DFT (r2SCAN) run on BaLaNbO6Sr [Cm] finished: mean distance from Ba to its 5 nearest neighbours = 2.748 Å, mean distance from Sr to its 5 nearest neighbours = 2.585 Å
hybrid DFT (HSE06) run on BaBiO6SbSr [Cm] finished: mean distance from Ba to its 5 nearest neighbours = 2.742 Å, mean distance from Sr to its 5 nearest neighbours = 2.612 Å